Simulation summary

Compound	Symmetry	Case	Theory	r_min(P–Te), charge state q = 0 [Å]	P dopant offset from the lattice site at q = 0 [Å]
BiSbTe3	P2/m	P on Sb's site, an ordered alloy	DD-RSH-CAM	2.55	0.26